Q: What does r²SCAN+D3(BJ) give for the Au<sub>4</sub>Ba<sub>3</sub>(100) surface in Immm, #71 (10.9 Å film) (remark: doubtful: it includes the strain energy of another functional's geometry)?
A: The surface energy per unit area is 0.8 J/m².

Task: estimate the GGA-PBEsol result for the Pt<sub>3</sub>Fe<sub>2</sub>(100) surface in Fdd2, #43 (4.6 Å film).
Answer: surface energy per unit area 1.8 J/m²

Task: estimate the r2SCAN meta-GGA result for the Al<sub>3</sub>IrTa<sub>2</sub>(10-10) surface in P6<sub>3</sub>/mmc, #194 (13.3 Å film).
Answer: surface energy per unit area 2.0 J/m²

Task: estimate the GGA-PBEsol result for Lu4ZrTi3O14 in R-3m.
Answer: formation enthalpy -3.4 eV per atom

Q: What does r2SCAN meta-GGA give for a neutral indium monovacancy in Ga<sub>3</sub>InN<sub>4</sub> in P-4m2, #115 (32-atom cell, from the pure elements)?
A: The energy of formation is 5.7 eV.

Q: What does PET-OMat-S (machine-learned potential) give for a tantalum dopant on a niobium site in 1T-niobium disulphide (1 in 9) (remark: doubtful: it includes the strain energy of another functional's geometry)?
A: The substitution energy is -0.2 eV.

Q: What does GGA-PBEsol give for As substituting for Ge in Ca3ZnAl3Ge2 in P31m (1 in 6)?
A: The density of states within about 0.4 eV of the Fermi energy is 0.336 states/eV per atom.

Q: What does r²SCAN+SOC give for a neutral tungsten monovacancy (15-fold site) in W<sub>4</sub>V<sub>9</sub> in R-3m, #166 (52-atom cell)?
A: The density of states within about 0.4 eV of the Fermi energy is 0.875 states/eV per atom.

Q: What does HSE06+D3(BJ) give for NiPdTaTe<sub>3</sub> in P2<sub>1</sub>/m, #11?
A: The calculated VBM–CBM gap is 0.0 eV.

Q: What does GGA-PBEsol give for the Bi<sub>2</sub>Ni(110) surface in Pa-3, #205 (9.2 Å film)?
A: The density of states within about 0.2 eV of the Fermi energy is 0.535 states/eV per atom.

Q: What does GGA-PBEsol give for an iron dopant on a nickel site in NiPt<sub>5</sub>P in P4/mmm, #123 (1 in 4) (remark: doubtful: the cells may be in different spin or electronic states, so their differences needn't come from the stated change)?
A: The total spin magnetic moment of the cell is 5.603 μB.

Q: What does vdW-DF-cx give for the (11-20) surface of BaTiF6 in R-3m (11.1 Å film) (remark: doubtful: it includes the strain energy of another functional's geometry)?
A: The surface energy per unit area is 0.4 J/m².

Q: What does GGA-PBEsol give for a neutral native silver interstitial in AgFeSc<sub>2</sub> in P4/mmm, #123 (32-atom cell)?
A: The density of states within about 0.4 eV of the Fermi energy is 0.568 states/eV per atom.

Task: estimate the r²SCAN+D3(BJ) result for a 2D sheet of HgCa<sub>2</sub>Br<sub>6</sub> in C2/m, #12 (2 layers).
Answer: electron affinity 4.8 eV

Task: estimate the GGA-PBEsol result for the (001) surface of HfTi5In6 in Immm (12.6 Å film).
Answer: surface energy per unit area 1.4 J/m²

Task: estimate the r2SCAN meta-GGA result for a germanium dopant on a silicon site (site 1 of 3) in HP2-silicon(IV) sulfide (1 in 12).
Answer: lattice parameter along the a axis 7.397 Å, lattice parameter b 7.538 Å, cell length c 15.08 Å, average distance from the dopant site to its 4 nearest neighbors 2.230 Å and ΔV/V (per-atom volumes) 0.696 %

Task: estimate the GGA-PBEsol result for a neutral O vacancy (site 7 of 8) in Cd4Sn5GeO16 in P-1 (26-atom cell, from the pure elements).
Answer: energy of formation 4.1 eV

Task: estimate the DFT-LDA result for ZnCdS<sub>2</sub> in I-42d, #122.
Answer: calculated direct gap E<sub>g</sub>,dir 1.231 eV

Q: What does HSE06 hybrid DFT give for the Sn<sub>2</sub>HfMg(10-10) surface in R-3m, #166 (8.6 Å film)?
A: The density of states within about 0.2 eV of the Fermi energy is 0.317 states/eV per atom.

Task: estimate the DFT-LDA result for Rb<sub>2</sub>Cs<sub>2</sub>OAt<sub>2</sub> in I4/mmm, #139.
Answer: electron effective mass m* 0.26 m_0

Q: What does HSE06 hybrid DFT give for a neutral C vacancy (site 2 of 2) in Ti3Ta3C4Si2 in P-3m1 (48-atom cell)?
A: The density of states within about 0.4 eV of the Fermi energy is 0.299 states/eV per atom.

Q: What does SOGGA give for a tantalum dopant on a silver site in AgAlS<sub>2</sub> (silver aluminum disulfide) in P3m1, #156 (1 in 9) (remark: doubtful: the moment doesn't fit the electron count, so bands are partly filled on this k-mesh)?
A: The total spin magnetic moment of the cell is 3.481 μB and the highest spin moment of any atom is 1.390 μB.

Task: estimate the r2SCAN meta-GGA result for an aluminum dopant on a cadmium site in CdCs<sub>3</sub>Br<sub>5</sub> in I4/mcm, #140 (1 in 4).
Answer: substitution energy 1.2 eV

Task: estimate the r2SCAN meta-GGA result for Au substituting for Zn in LiNbO3-type ZnGeO3 in R3c (1 in 8).
Answer: lattice parameter along the a axis 5.055 Å, cell length c 13.09 Å, average distance from the dopant site to its 3 nearest neighbors 2.149 Å and ΔV/V (per-atom volumes) 1.837 %

Task: estimate the r2SCAN meta-GGA result for a silicon dopant on an antimony site (site 2 of 4) in Al<sub>3</sub>Ga<sub>2</sub>AsSb<sub>4</sub> in P1, #1 (1 in 12).
Answer: lattice parameter along the a axis 4.248 Å, lattice parameter b 6.033 Å, cell length c 11.31 Å, average distance from the dopant site to its 4 nearest neighbors 2.445 Å and ΔV/V (per-atom volumes) -1.736 %

Q: What does r2SCAN meta-GGA give for a bismuth dopant on a silicon site (6-fold site) in Pt<sub>2</sub>Si<sub>3</sub> in P6<sub>3</sub>/mmc, #194 (2.38% Bi)?
A: The density of states within about 0.4 eV of the Fermi energy is 0.268 states/eV per atom.

Q: What does optB88-vdW give for the Nb<sub>2</sub>HfN(100) surface in P4/nmm, #129 (9.7 Å film)?
A: The density of states within about 0.2 eV of the Fermi energy is 0.885 states/eV per atom.

Task: estimate the PET-OMat-S (machine-learned potential) result for CoCu2 in P-6m2.
Answer: lowest optical phonon frequency at Γ (imaginary shown as negative) 54.29 cm^-1

Q: What does r²SCAN+rVV10 give for a bromine dopant on a tellurium site (site 3 of 3) in Sn<sub>2</sub>Ge<sub>2</sub>SeTe<sub>3</sub> in Cm, #8 (16.7% Br)?
A: The calculated energy of the lowest unoccupied state relative to the highest occupied state is 0.000 eV.

Q: What does GGA-PBEsol give for Sc4Pd2AgIn in R-3m (remark: without LO-TO splitting)?
A: The highest-frequency Γ mode without LO–TO splitting is 223 cm^-1.

Task: estimate the AM05 result for a nitrogen dopant on an oxygen site (site 2 of 3) in PbTiSr<sub>2</sub>O<sub>6</sub> in P2<sub>1</sub>/c, #14 (1 in 24).
Answer: total spin magnetic moment of the cell 1 μB and highest spin moment of any atom 0.787 μB

Task: estimate the OFR2 result for an arsenic dopant on a bismuth site in BiScCa<sub>2</sub>O<sub>6</sub> in P2<sub>1</sub>/c, #14 (1 in 4) (remark: doubtful: it includes the strain energy of another functional's geometry).
Answer: substitution energy -1.2 eV